At the PBEsol level, Hg substituting for In in Sc3InGa2N6 (space group Cm) (1 in 4) shows a lattice parameter along the a axis of 16.18 Å, a lattice parameter b of 3.157 Å, a lattice constant c of 5.416 Å, an average bond length at the dopant site (6 nearest neighbors) of 2.370 Å and a volumetric strain based on volume per atom of 0.517 %.
At the r2SCAN level, Nb substituting for Ta (site 1 of 2) in Ta2WMoSi8 (space group Cmm2) (25% Nb) shows a lattice parameter along the a axis of 4.593 Å, a lattice parameter b of 7.967 Å, a lattice constant c of 9.160 Å, an average bond length at the dopant site (10 nearest neighbors) of 2.655 Å and a volumetric strain based on volume per atom of 0.062 %.
At the PBE level, ordered W0.5Mo0.5Si2 (space group Cmme, no. 67) shows a lattice parameter along the a axis of 4.563 Å, a lattice parameter b of 7.877 Å, a lattice constant c of 9.124 Å, a ρ_calc of 7.942 g cm⁻³, a mean NN distance of 2.609 Å and a separation of the closest pair of atoms of 2.600 Å.
According to PBE, a germanium dopant on a silicon site (Ge_Si) (site 4 of 4) in ordered W0.75Mo0.25Si2 (space group P2/m, no. 10) (1/16 substitution) has a lattice parameter along the a axis of 4.559 Å, a lattice parameter b of 4.572 Å, a lattice constant c of 7.910 Å, an average bond length at the dopant site (10 nearest neighbors) of 2.662 Å and a volumetric strain based on volume per atom of 0.788 %.